First-principles data

r²SCAN run on MgZr3Zn4 in I4/mmm, (116) surface finished: workfunction = 4.04 eV